ilmenite-type NiTiO3, nickel-site germanium (GeNi), site fraction 1/8 | r²SCAN (remark: not the ground state) | lattice constant a 5.023 Å | lattice constant c 13.72 Å | mean distance from the doped site to its 6 nearest neighbours 1.935 Å | change in volume per atom -0.091 %
RbKAlF5 (space group Pmmm) | r²SCAN | lattice constant a 3.719 Å | lattice constant b 5.878 Å | lattice constant c 6.225 Å
Co5IrPd6 (space group P3m1), intermediate pair configuration | r²SCAN | lattice constant a 5.357 Å | lattice constant c 12.95 Å | shortest distance between the two Ir atoms 3.627 Å
Co3CuN (space group Pm-3m) | r²SCAN | lattice constant a 3.725 Å
A15 Cr3Si, silicon-site magnesium (MgSi), site fraction 1/8 | r²SCAN | lattice constant a 4.499 Å | mean distance from the doped site to its 12 nearest neighbours 2.568 Å | change in volume per atom 1.282 %
CaLa2SnN (space group P4/mmm) | r²SCAN | lattice constant a 5.095 Å | lattice constant c 4.946 Å
MgTi2Ni3 (space group P4/mmm) | r²SCAN | lattice constant a 3.003 Å | lattice constant c 9.168 Å | density 5.946 g/cm³ | mean distance to the nearest neighbour 2.548 Å | mean distance from Mg to its 14 nearest neighbours 2.886 Å
InGa2Al2N5 (space group Imm2) | HSE06 | lattice constant a 3.203 Å | lattice constant b 16.07 Å | lattice constant c 4.536 Å
Zr3Ni4Bi2Sb2 (space group Fmm2) | r²SCAN | lattice constant a 8.655 Å | lattice constant b 8.656 Å | lattice constant c 12.20 Å
orthorhombic SnSe (space group Pnma), tin-site aluminum (AlSn), site fraction 1/16 | r2SCAN+rVV10 | lattice constant a 11.70 Å | lattice constant b 4.101 Å | lattice constant c 4.510 Å | mean distance from the doped site to its 3 nearest neighbours 2.426 Å | change in volume per atom -0.458 %
HfCo4Ge6 (space group I-42m), germanium-site antimony (SbGe) (site 1 of 2), site fraction 1/18 | r²SCAN | lattice constant a 6.193 Å | lattice constant c 8.533 Å | mean distance from the doped site to its 4 nearest neighbours 2.408 Å | change in volume per atom 1.721 %
In2Al5As5Sb2 (space group Cm) | r²SCAN | lattice constant a 7.277 Å | lattice constant b 4.201 Å | lattice constant c 24.13 Å
Sc4SbS2 (space group P21/m) | r²SCAN | lattice constant a 3.815 Å | lattice constant b 12.36 Å | lattice constant c 6.354 Å
ZrTiSe4 (space group P2/m), zirconium-site scandium (ScZr), site fraction 1/4 | r2SCAN+D3(BJ) | lattice constant a 5.999 Å | lattice constant b 3.666 Å | lattice constant c 6.367 Å | mean distance from the doped site to its 6 nearest neighbours 2.667 Å | change in volume per atom -1.413 %
Sr2AlNbO6 (space group Fm-3m), Mn substituting for Nb, 1 in 4 | r²SCAN | lattice constant a 7.747 Å | mean distance from the doped site to its 6 nearest neighbours 1.919 Å | change in volume per atom -1.625 %
RuAl2 (space group I4/mmm) | r²SCAN | lattice constant a 3.123 Å | lattice constant c 8.433 Å | density 6.261 g/cm³ | mean distance to the nearest neighbour 2.584 Å | shortest distance between two atoms 2.584 Å; vs experimental value: RuAl2 (Fddd): density 6.206 g/cm³ (X-ray)